First-principles data

GGA-PBEsol run on BaFI, free-standing 2D crystal finished: cell length a = 4.449 Å, mean nearest-neighbor separation = 2.935 Å, height difference Δz between the highest and lowest atoms = 6.031 Å
HSE06@PBE run on wurtzite ZnO [P63mc], (10-10) surface, 11.4 Å film finished: theoretical VBM–CBM gap = 2.57 eV; vs experiment: bulk ZnO (P63mc): band gap 3.2 eV (300 K)
DFT-LDA run on AlAsGaN (11-20) [P3m1], slab thickness = 3.5 Å finished: valence band maximum below the vacuum level = 5.43 eV
GGA-PBE run on AlGa3O6 [R3], Si_Al, 1 out of 4 finished: cell length a = 5.020 Å, c = 13.54 Å, average bond length at the dopant site (6 nearest neighbors) = 1.843 Å, relative variation of the volume per atom = 1.023 %
GGA-PBEsol run on CHf3N2 [P-3m1], B_N, doped with 12.5% boron finished: cell length a = 3.225 Å, c = 7.878 Å, average bond length at the dopant site (6 nearest neighbors) = 2.288 Å, relative variation of the volume per atom = 1.621 %
GGA-PBE run on Pb2SSe (110) [P4/mmm], slab thickness = 6.0 Å finished: valence band maximum below the vacuum level = 4.32 eV
GGA-PBEsol run on Be2CdTe4Zn [Cm] finished: bulk elastic modulus = 52 GPa
GGA-PBE run on zinc-blende ZnSe [F-43m], neutral V_Zn, supercell of 32 atoms finished: average outward displacement of the defect's nearest neighbors = -0.101 Å, max. displacement of host atoms = 0.101 Å
GGA-PBE run on As2Ga3P [P3m1], neutral P_Ga (site 3 of 6), 36 atoms per supercell, pure elements as reference finished: E_f = 2.39 eV
PET-OMat-S (machine-learned potential) run on AsAu2BiSr2 [Amm2] finished: mean atomic volume = 28.2 Å^3/atom
r²SCAN run on Pd3Pt5Se8 [P1] (remark: doubtful: it includes the strain energy of another functional's geometry) finished: energy of mixing ΔE_mix (reference states: PdSe and PtSe, both in space group P42/m) = -4.775 meV atom⁻¹
HSEsol run on Ge3Si5 [R3m], C substituting for Ge (site 5 of 6), 1 in 18 finished: theoretical maximum bandgap in the neighbourhood of the Fermi energy = 0.946 eV, theoretical energy gap between occupied and unoccupied states = 0.946 eV
GGA-PBE run on PtSiTi (110) [F-43m], slab thickness = 8.3 Å finished: electron affinity χ = 4.06 eV
GGA-PBE run on Ge3Ru4Si [R3], Al_Si, 1 out of 4 finished: theoretical energy gap between occupied and unoccupied states = 0.000 eV
GGA-PBE run on face-centered cubic copper (111), slab thickness = 12.6 Å finished: surface energy σ = 1.26 J/m^2; vs experiment: Cu (Fm-3m): mean surface energy 1.72 J/m² (polycrystal)
GGA-PBE run on N2OScTa [Cmmm] (remark: doubtful) finished: effective mass of electrons = 0.40 m0
GGA-PBE run on AlGaN2 [C222], Ge_Al, -0.5% equibiaxial strain in (110) ∥ cubic {100}, replacing 1 in every 8 finished: substitution energy = 4.20 eV
r²SCAN run on N6TiZr5 [P-6m2], Nb_Zr (site 2 of 3), doped with 5% niobium finished: cell length a = 3.141 Å, c = 16.30 Å, average bond length at the dopant site (6 nearest neighbors) = 2.246 Å, relative variation of the volume per atom = -0.569 %
DFT-LDA run on CdHg2Te5Zn2 (010) [Cm], slab thickness = 8.8 Å finished: valence band maximum below the vacuum level = 5.21 eV
PBE0@PBE run on caesium chloride (CsCl), slab cut parallel to the (110) plane, ~8 Å thick, outermost Cs replaced by Tl finished: valence band maximum below the vacuum level = 7.28 eV
HSE run on Al3N2P (110) [Cmc21], slab thickness = 5.0 Å finished: theoretical direct gap E_g,dir = 2.969 eV
HSE run on indium(II) sulfide (InS), neutral V_In in a sheet, supercell of 36 atoms finished: electron affinity χ = 6.22 eV
GGA-PBEsol run on HfN5Nb2Ti2 [C2/m], neutral Hf_Nb, supercell of 30 atoms finished: DOS within ~0.4 eV of E_F = 0.391 states/eV per atom
PBE+D3(BJ) run on Cl8HfTi [P2] (remark: doubtful) finished: direction-averaged hole mass m_h (harmonic mean) = 1.904 m0